| Crystal | Symmetry | Functional | Result |
|---|---|---|---|
| Au3BiSe4 | I-42m, No. 121 | SCAN+rVV10 | average DOS within approximately ±0.2 eV of the Fermi level 0.575 states/eV per atom |
| RuSc6Se2 | P-62m, No. 189 | PBEsol+DMFT | largest lasting magnetic moment of any d shell in the paramagnetic regime 0.062 μ_B; maximum instantaneous local moment of a d shell 1.478 μ_B; mass enhancement factor 1.013 |